Within transition-state theory on HSE06-D3(BJ)//r2SCAN+rVV10, H2O adsorbed on a full inhibitor layer of HCOOH (bound by HCOOH + OH* → CHO2* + H2O; 6.7 per nm²) on amorphous HfO<sub>2</sub> with 6.7×10¹⁴ OH/cm² (supercell area of 1.19 nm²) (remark: r2SCAN+rVV10 missed its lab check on layers' densities and losses; one patch of a glass that a learned potential made) is found to have a k<sub>B</sub> T² d ln k<sub>des</sub>/dT for molecular desorption at 250 °C of 0.52 eV, a log10[k<sub>des</sub>,mol (s⁻¹)] at 150 °C of 10.3, a log10[k<sub>des</sub>,mol (s⁻¹)] at 250 °C of 11.5, a log10[k<sub>des</sub>,mol (s⁻¹)] at 350 °C of 12.3 and a log10[k<sub>des</sub>,mol (s⁻¹)] at 450 °C of 12.9. Within transition-state theory on optB88-vdW//r2SCAN+rVV10, tricarbonyl(trimethylenemethane)ruthenium adsorbed on a full inhibitor layer of octylphosphonic acid (bound by OctPO3H2 + OH* → PC8H18O3* + H2O; 4.1 per nm²) on amorphous SiO<sub>2</sub> with 4.1×10¹⁴ OH/cm² (supercell area of 1.45 nm²) (remark: not checked against measurements; one patch of a glass that a learned potential made; the slab has a lower form; with estimated vibrations) is found to have a k<sub>B</sub> T² d ln k<sub>des</sub>/dT for molecular desorption at 250 °C of 0.67 eV, a log10[k<sub>des</sub>,mol (s⁻¹)] at 150 °C of 9.6, a log10[k<sub>des</sub>,mol (s⁻¹)] at 250 °C of 11.1 and a log10[k<sub>des</sub>,mol (s⁻¹)] at 350 °C of 12.2. MoOCl4 adsorbed on a full inhibitor layer of butanethiol (bound by BuSH → C4H9S* + ½ H2; 6.1 per nm²), less one molecule per cell, on clean W(110) surface (supercell area of 1.48 nm²) was studied in transition-state theory on r2SCAN+rVV10 (remark: not checked against measurements; the reference layer relaxed to a lower form; with estimated vibrations), where its k<sub>B</sub> T² d ln k<sub>des</sub>/dT for molecular desorption at 400 °C equals 4.16 eV, its log10(A<sub>des</sub> / s⁻¹) for molecular desorption at 400 °C equals 18.0, its log10[k<sub>des</sub>,mol (s⁻¹)] at 250 °C equals -22.2, its log10[k<sub>des</sub>,mol (s⁻¹)] at 400 °C equals -13.2 and its log10[k<sub>des</sub>,mol (s⁻¹)] at 550 °C equals -7.5. Bis(1-dimethylamino-2-propoxo)copper adsorbed on clean Ru(0001) surface (supercell area of 1.57 nm²) was studied in transition-state theory on r2SCAN+rVV10 (remark: the adsorbed molecule has a nearly broken bond), where its k<sub>B</sub> T² d ln k<sub>des</sub>/dT for molecular desorption at 250 °C equals 4.45 eV, its log10(A<sub>des</sub> / s⁻¹) for molecular desorption at 250 °C equals 19.3, its log10[k<sub>des</sub>,mol (s⁻¹)] at 150 °C equals -33.8, its log10[k<sub>des</sub>,mol (s⁻¹)] at 250 °C equals -23.6, its log10[k<sub>des</sub>,mol (s⁻¹)] at 350 °C equals -16.7 and its log10[k<sub>des</sub>,mol (s⁻¹)] at 450 °C equals -11.8. Bis(N,N'-diisopropylacetamidinato)manganese adsorbed on clean TiN(100) (supercell area of 1.78 nm²) was studied in transition-state theory on r2SCAN+rVV10 (remark: not checked against measurements), where its k<sub>B</sub> T² d ln k<sub>des</sub>/dT for molecular desorption at 250 °C equals 2.49 eV, its log10(A<sub>des</sub> / s⁻¹) for molecular desorption at 250 °C equals 23.6, its log10[k<sub>des</sub>,mol (s⁻¹)] at 150 °C equals -6.1, its log10[k<sub>des</sub>,mol (s⁻¹)] at 250 °C equals -0.4, its log10[k<sub>des</sub>,mol (s⁻¹)] at 350 °C equals 3.4 and its log10[k<sub>des</sub>,mol (s⁻¹)] at 450 °C equals 6.2.